Crystal; Symmetry; Theory; Result
Cs2Cu2SnSe2S2; Ima2; r²SCAN+rVV10; "shear modulus 15 GPa; Young's modulus 39 GPa"
Ca₁₅Ti₁₅Tc₂O₄₈; P1; r²SCAN; energy of formation -3.29 eV/atom